r²SCAN gives CoZnInGa in P42nm a bulk modulus B0 of 101 GPa.

r²SCAN predicts that orthorhombic ThLaSbSiO4 in #57 has a bulk modulus B0 of 117 GPa.

r²SCAN gives AgGaGeSiP4 in I-4 a bulk modulus B0 of 89 GPa.

r²SCAN gives tetragonal Os8Hf7Sc in #139 a bulk modulus B0 of 230 GPa.

r²SCAN predicts that monoclinic Al2Zn2Y3Ge4As in #10 has a bulk modulus B0 of 81 GPa.

r2SCAN+rVV10 gives trigonal Y3Ba2Te4F2 in #164 a bulk modulus B0 of 58 GPa.

r²SCAN predicts that hexagonal NiCo7 in #187 has a bulk modulus B0 of 227 GPa.

r²SCAN predicts that tetragonal ZrSiO in #129 has a bulk modulus B0 of 184 GPa.

r²SCAN predicts that Sc2CuN in R-3m has a bulk modulus B0 of 117 GPa.

PBEsol gives rhombohedral Sn2AsSe in #166 a bulk modulus B0 of 64 GPa.

r²SCAN gives rhombohedral Sc3Tb4Se7 in #166 a bulk modulus B0 of 87 GPa.

r²SCAN gives monoclinic Nb3TiY2N8 in #8 a bulk modulus B0 of 237 GPa.

r²SCAN predicts that trigonal Hf2ScN3 in #164 has a bulk modulus B0 of 256 GPa.

r²SCAN predicts that Ti2Tc2C3 in C2/m has a bulk modulus B0 of 215 GPa.

r²SCAN gives BaCa6Pd3O12 in C2 a bulk modulus B0 of 115 GPa.

PBEsol gives Mn2AlB2 MAB phase in Cmmm a bulk modulus B0 of 240 GPa.

PBEsol predicts that tetragonal AlIr5Hf2B2 in #127 has a bulk modulus B0 of 270 GPa.

r²SCAN predicts that orthorhombic MoBe3N4 in #31 has a bulk modulus B0 of 191 GPa.

r²SCAN predicts that AgIr3O8 in C2/m has a bulk modulus B0 of 234 GPa.

r²SCAN predicts that tetragonal ordered Ba0.5Ca0.5FeN in #115 has a bulk modulus B0 of 88 GPa.

r²SCAN predicts that tetragonal Mo2W2TlK2O12 in #115 has a bulk modulus B0 of 209 GPa.

In the lab, Hg (solid, R-3m) shows a bulk modulus of 38.2 GPa (isothermal). r²SCAN predicts that bcc quicksilver has a bulk modulus B0 of 19 GPa.

r²SCAN gives hexagonal Ti3ScS4 in #187 a bulk modulus B0 of 134 GPa.

r²SCAN gives monoclinic TiGeSi in #15 a bulk modulus B0 of 135 GPa.

r²SCAN gives hexagonal SnTiHf4C4 in #186 a bulk modulus B0 of 191 GPa.

r2SCAN+U gives ZnNiO2 in P4/mmm a bulk modulus B0 of 203 GPa.

r²SCAN predicts that tetragonal Al3Re4 in #129 has a bulk modulus B0 of 252 GPa.

r2SCAN+rVV10 gives trigonal MgGe2Te2 in #164 a bulk modulus B0 of 49 GPa.

r²SCAN predicts that rhombohedral Au3Pt9Zr9Y3Sb14As2 in #146 has a bulk modulus B0 of 118 GPa.

r²SCAN gives orthorhombic Ti2CaO5 in #63 a bulk modulus B0 of 167 GPa.

r²SCAN predicts that trigonal Ga9Cu37Si6 in #143 has a bulk modulus B0 of 143 GPa.

r²SCAN gives spinel CdAl2O4 in Fd-3m a bulk modulus B0 of 196 GPa.